First-principles data

We ran HISS on chlorine incorporated in place of oxygen in a low-density amorphous InGaZnO4 network (mass density 5.24 g/cm³) (at an O site originally bonded to Zn at 2.02 Å, Zn at 2.04 Å, In at 2.22 Å, In at 2.23 Å) (remark: a learned potential made the glass; not checked against measurements; one site in one model) and found that its O vacancy filling energy relative to ½Cl2 (q = 0 empty, q = +1 filled, EF at the CBM, negative if exothermic) is -2.64 eV and its O vacancy filling energy relative to ½Cl2 (q = +2 empty, q = +1 filled, EF at the CBM, negative if exothermic) is -3.46 eV.